| compound | symmetry | system | functional | result |
|---|---|---|---|---|
| Gd$_3$YO$_6$ | R$\bar{3}$ | - | r2SCAN (on a learned potential's structures, which DFT didn't relax again where its forces were small, with any size correction from that potential's own relaxations) | migration barrier for interstitial Cu along the easiest path 0.855 eV |
| Co2ZrAl | Fm-3m | - | r²SCAN | root-mean-square Fermi velocity 5.92 10⁵ m/s; plasma frequency along a 3.96 eV; plasma frequency along b 3.96 eV; plasma frequency along c 3.96 eV |
| Fe2MnSi | Fm-3m | (111) surface | r²SCAN | surface energy 2.4 J/m2 |
| Bi$_3$ScO$_6$ | R$\bar{3}$ | - | the study of doping limits (r2SCAN, against HSE06's band edges) | n-type doping limit below the conduction-band bottom 1.37 eV |
| Ti$_4$ZnAl$_{11}$ | P4/mmm | (114) face | r²SCAN | work function 4.5 eV |
| ZrTa$_3$C$_4$ | R$\bar{3}$m | - | r²SCAN | energy of formation -0.8 eV/atom |
| Mg3In2Se6 | R3 | - | r²SCAN | volume 28 Å³/atom |
| Ta$_4$NbC$_4$ | I4/m | dilute Sr solute | r²SCAN | heat of solution of Sr 3.47 eV; heat of solution of Sr at saturation 3.47 eV; change of volume by one atom of Sr 12.0 Å³ |
| ilmenite cadmium metatitanate | R$\bar{3}$ | (0001) face | the study of adsorption in HSE06+D4 (starting from r2SCAN's structures) | adsorption energy of OH by HSE06+D4 2.16 eV |
| Cu$_4$Mo$_5$O$_{17}$ | P$\bar{1}$ | - | HSE06 | theoretical least direct gap 1.70 eV; theoretical band gap with spin-orbit coupling 1.66 eV |
| BaSrO2 | R-3m | - | r²SCAN | density 5.57 g/cm³; energy above competing phases 23 meV/atom; cohesive energy 5.22 eV/atom |
| half-Heusler ScPtSb | F-43m | start: r²SCAN | GW (G0W0@r2SCAN) | theoretical band gap 0.8 eV |